tetragonal SrAu2As2 (P4/nmm, No. 129), (100) facet, 4.5 Å thick film by PBE (remark: doubtful: it includes the strain energy of another functional's geometry) → surface energy 0.61 J/m²
rhombohedral Sc2InAlN4 (R-3m, No. 166), (11-20) facet, 6.3 Å thick film by r²SCAN → surface energy 2.24 J/m²